First-principles data

Interstitial O in GaAl3P4 (P-43m) (an ordered alloy) was studied in r²SCAN, where its Q_Bader(O), q = 0 equals -1.65 e and its Q_Bader(O), q = -2 equals -1.73 e.